formula, symmetry, system, method, remark, result
amorphous In-Ga-Zn oxide (In:Ga:Zn = 2:1:1), -, "O atom (neighbours Ga at 1.88 Å (which has 4 O), Ga at 2.02 Å (5 O), In at 2.15 Å (6 O), In at 2.40 Å (6 O); 2.6 Å from the defect) at an O vacancy (charge +2; the missing O was bonded to 2 Ga and 1 Zn; nearest metals Zn at 2.0 Å, Ga at 2.2 Å, Ga at 2.3 Å, Ga at 2.5 Å and Ga at 3.3 Å), 1 eV broadening, energy scale calibrated to ZnO's measured peak", r2SCAN with a full core hole, such values missed their lab check; a learned potential made the glass, leading-edge position of the O K-edge XAS at σ_abs = 0.25 Mb 531.89 eV; O K-edge XAS centroid (528–548 eV) 538.89 eV; O K-edge XANES peak energy (peak 1 of 4) 533.6 eV; O K-edge absorption peak energy (2nd of 4 peaks) 537.5 eV; photon energy at the 3rd of 4 O K-edge absorption maxima 540.7 eV; 4th peak energy in O K-XANES (of 4 peaks) 546.5 eV
β-Si3N4, "P63/m, #176", sodium interstitial defect, r2SCAN with HSE06 band edges, a lower state may be missing; a further charge may be stable, highest stable charge state 1 e; lowest stable charge state q 0.00 e
the reaction CHCHCHCHCHC* → CHCHCCHCHC* + H* on Si-terminated C49-TiSi2(021) (axes a < c < b), -, -, r2SCAN+rVV10//rev-vdW-DF2, not checked against measurements; the surface itself rearranges, ΔEr (each adsorbed species calculated separately) -0.63 eV
Zr(NEtMe)4 adsorbed on α-quartz SiO2(0001) with 9.7 geminal silanols per nm², -, "non-dissociative adsorption, θ = 0.70 nm⁻²", r2SCAN+rVV10, "at best metastable, as a reacted form is lower in r2SCAN+rVV10", E_def(surface) 0.01 eV; adsorbate preparation energy 0.09 eV; interaction energy between the deformed adsorbate and the deformed surface -0.92 eV; dispersion component of the adsorption energy from the nonlocal correlation functional -0.66 eV
glassy In2O3, -, "In atom (bonded to 5 O; 3.91 Å from the defect) at an O vacancy holding two H (charge +2; as one H on metal and a hydroxyl; the missing O was bonded to 4 In; nearest metals In at 2.0 Å, In at 2.1 Å, In at 2.7 Å, In at 2.8 Å and In at 3.8 Å)", HSE06 on r2SCAN geometries, "such values missed their lab check, which had only other elements; a learned potential made the glass", ¹¹⁵In NMR quadrupolar coupling parameter C_Q 281 MHz
"hydroxylated α-Al2O3(0001), with 15.3 bridging OH per nm²", -, "surface O atom (bonded to 2 H and 2 Al; donating 2 H bonds to O; level with the adsorbate-free surface's top heavy atom) beside intact adsorbed CF3COOH, coverage 0.73 per nm²", r2SCAN+rVV10, "partly dissociated, with a bond stretched by over 18%", smallest bond length d(O–H) 0.98 angstrom; d_max(O–H) 1.22 angstrom; smallest bond length d(O–Al) 1.87 angstrom; d_max(O–Al) 2.03 angstrom; shortest H···acceptor distance for H-bonds donated to O 2.01 angstrom
isolated Cu adatom on Cu(111) with 0.25 ML of Zr substituted into the surface layer, -, -, transition-state theory on RPBE with r2SCAN+rVV10's prefactor, not checked against measurements; the added element's arrangement is assumed, hop frequency per pathway in the easiest direction at 25 °C 8600 s⁻¹; hop frequency per pathway in the easiest direction at 100 °C 500000 s⁻¹; hop frequency per pathway in the easiest direction at 250 °C 5.2e+07 s⁻¹; hop frequency per pathway in the easiest direction at 400 °C 6.8e+08 s⁻¹
reactant adduct in the vapor-phase protolysis step PtCl2(CO)2 + HCOOH → Pt(HCOO)Cl(CO)2 + HCl, -, total electron spin 0, ωB97M-V//ωB97X-D3(BJ), not checked against measurements, enthalpy at 298 K with respect to the infinitely separated reactants -38.1 kJ mol⁻¹
hexagonal CdSe, -, "sulfur substituting for selenium, Δμi = 0 for all elements, relative to the elemental phases", HSE06, not checked against measurements, "defect formation energy at mid-gap -0.04 eV; energetically most favorable charge state, Fermi level halfway between VBM and CBM 0.00 e; formation energy (charge 0, Fermi level at VBM) -0.04 eV"
Ru(0001) (clean surface), -, "(1,3-cyclohexadiene)(p-cymene)ruthenium adsorbed on a full inhibitor layer of butanethiol (bound by BuSH → C4H9S* + ½ H2; 5.7 per nm²), less one molecule per cell,, cell footprint 1.57 nm²", transition-state theory on r2SCAN+rVV10, not checked against measurements; with estimated vibrations, activation energy for molecular desorption from the Arrhenius equation at 250 °C 0.67 eV; log10(ν_des / s⁻¹) for desorption of the intact molecule at 250 °C 18.9; base-10 logarithm of the rate constant for desorption of the intact molecule in s⁻¹ at 150 °C 10.9; base-10 logarithm of the rate constant for desorption of the intact molecule in s⁻¹ at 250 °C 12.4
InAl7N8, "Cm, #8", "gallium substituting for aluminum, atomically ordered alloy, substitution at the 2a Wyckoff site, 4 neighbouring N atoms, average site–N distance 1.91 Å, atoms exchanged with the pure elements", r2SCAN with HSE06 band edges, not checked against measurements, "defect formation energy at mid-gap 1.90 eV; energetically most favorable charge state, Fermi level halfway between VBM and CBM 0.00 e"
5-layer stack of BN in Ab Ca Ac Ba Ab stacking, -, "stacking sequence read from the bottom up, capital letters denote anions", optB86b-vdW, not checked against measurements, separation of the closest atomic planes of layers 1 and 2 (numbered bottom to top) 3.255 angstrom; separation of the closest atomic planes of layers 2 and 3 (numbered bottom to top) 3.263 angstrom; separation of the closest atomic planes of layers 3 and 4 (numbered bottom to top) 3.248 angstrom; separation of the closest atomic planes of layers 4 and 5 (numbered bottom to top) 3.271 angstrom
Al7BN8, Cm, "C on N's site, an ordered alloy, on the 2a site with 1 B + 3 Al neighbours at a mean 1.83 Å", r2SCAN with HSE06 band edges, such peaks were too low in GaN; this method missed its lab check on levels, emission peak energy for radiative electron capture in charge state 0 2.35 eV
Mo(110) (clean surface), -, "MoCl5 adsorbed on a full inhibitor layer of p-toluidine (bound by toluidine → C7H8N* + ½ H2; 2.0 per nm²), less one molecule per cell,, cell footprint 1.54 nm²", r2SCAN+rVV10, not checked against measurements, "adsorption energy for molecular (undissociated) adsorption, negative if favourable -5.73 eV"
free-standing (100) slab of antipolar orthorhombic (Pbca) ZrO2 with 6 cation layers, -, "10.1 × 5.3 × 5.1 Å cell setting, each surface with 1 × (2 N in place of 3 O) per 27 Å² cell", r2SCAN+rVV10, not checked against measurements, "eff. coordination no., cation layer 1 from the surface, avg. of both faces 4.8; eff. coordination no., cation layer 2 from the surface, avg. of both faces 6.5; eff. coordination no., cation layer 3 from the surface, avg. of both faces 6.8"
an isolated pair of neutral Ca and Kr atoms, -, "lowest electronic state found, relative to the separate atoms", scalar-relativistic Hartree-Fock, not checked against measurements, pair potential V(r) at r = 2 Å 5.940 eV; pair potential V(r) at r = 2.2 Å 3.269 eV; pair potential V(r) at r = 2.4 Å 1.899 eV; pair potential V(r) at r = 2.6 Å 1.191 eV; pair potential V(r) at r = 2.8 Å 0.808 eV; pair potential V(r) at r = 3 Å 0.582 eV
"InGaZnO4 (amorphous, low density, 4.75 g/cm³)", -, "O atom (bonded to 2 In, 1 Ga and 1 Zn; 3.10 Å from the defect) at an O vacancy holding one H (charge -1; as H on metal; the missing O was bonded to 1 In, 1 Ga and 2 Zn; nearest metals Zn at 1.7 Å, Ga at 2.0 Å, Zn at 2.3 Å, In at 2.5 Å and Zn at 3.2 Å)", HSE06 on r2SCAN geometries, "such values missed their lab check; a learned potential made the glass; it may ionize in a larger cell; metals trap two of the electrons, and in HSE06 such forms are almost never as stable as charge +1", ¹⁷O QCC (C_Q) -2.76 MHz
"Y-doped layered hexagonal AlN (25% of cation sites, layers held flat)", -, "cell and ions relaxed to zero stress, single Al36Y12N48 SQS cell", LDA, not checked against measurements, energy relative to the wurtzite phase 190.7 meV per formula unit
a-GaZnO (Ga:Zn = 5:1), -, "O atom (neighbours Ga at 1.80 Å (which has 3 O), Ga at 1.91 Å (5 O), Zn at 1.95 Å (5 O); 2.93 Å from the defect) at an O vacancy holding one H (charge 0; as H on metal; the missing O was bonded to 3 Ga; nearest metals Ga at 1.9 Å, Ga at 1.9 Å, Ga at 2.0 Å, Ga at 3.6 Å and Zn at 3.7 Å)", HSE06 on r2SCAN geometries, a learned potential made the glass; this form is never the stable one in HSE06, l = 0 component of the spin population in the atom's PAW augmentation sphere 0.005 electrons; l = 1 projected spin population in the atom's PAW augmentation sphere 0.048 electrons
Ir(CH2CHCH2)(CO)3 + Si2H6 → IrH(CO)3 + CH2CHCH2SiH2SiH3 ligand-exchange transition state in the gas phase, -, "spin multiplicity 1, reaction step 2/2", ωB97X-D3(BJ), -, imaginary-mode wavenumber (magnitude) 301 1/cm; Ir–Si distance for the extra bond between the two reactants 2.58 angstrom; Ir–Si Mayer BO (additional inter-reactant bond) 0.33; total Hirshfeld charge of the reactant 1 fragment 0.13 e
Si0.5Ge0.5(100) (2×1) reconstruction with one Cl on each atom of the dimers, -, "etch step (*Si)SiCl3 → *SiCl + SiCl2(g) (SiCl2 leaving; once the site has reacted with 2 HCl), simulation cell with a 1.22 nm² cross-section parallel to the surface", ωB97M-V//r2SCAN+rVV10, r2SCAN+rVV10 missed its lab check on desorption; includes the strain of a crowded layer; one random arrangement of the alloy, reaction energy including product desorption 1.29 eV; ΔE_des of the gaseous product 0.20 eV
"Lu-doped layered hexagonal GaN (50% of cation sites, layers held flat)", -, "cell and ions relaxed to zero stress, single Ga24Lu24N48 SQS cell", r2SCAN+rVV10, -, cell volume normalized per cation site 26.50 Å3; lattice parameter ratio c/a 1.299
(100)-oriented Cu2O carrying 5.6 OH/nm² in bridge sites (simulating copper's native oxide) relative to an amorphous SiO2 substrate carrying 4.1 OH/nm², -, "initial uptake of tricarbonyl(trimethylenemethane)ruthenium after the inhibitor (dimethylamino)trimethylsilane (100 Pa; a full layer wherever it stays), under 10 Pa of precursor", transition-state theory on r2SCAN+rVV10 (no better than guessing on published processes), "this method missed its lab check on sticking probabilities; first steps on ideal surfaces, not a film's selectivity; one patch of a glass that a learned potential made; the limits are for a further step that takes 1 s or no time; the reference surface relaxed to a lower form; the slab has a lower form; this approach missed its lab check on selectivity; uptake on SiO2 is rough; uptake on oxidised Cu may be too low", "lower bound on log₁₀(r_Cu,ox/r_SiO2) for oxidized Cu at 150 °C -12.0; lower bound on log₁₀(r_Cu,ox/r_SiO2) for oxidized Cu at 250 °C -9.5; upper bound on log10(rox-Cu/r_SiO2) at 150 °C -8.4; upper bound on log10(rox-Cu/r_SiO2) at 250 °C -4.6"
the gas-phase dissociative electron attachment e⁻ + WO2Me → W(O)Me⁻ + O, -, -, B2GP-PLYP-D3(BJ)//ωB97X-D3(BJ), not checked against measurements, thermodynamic threshold (T = 0 K) 6.33 eV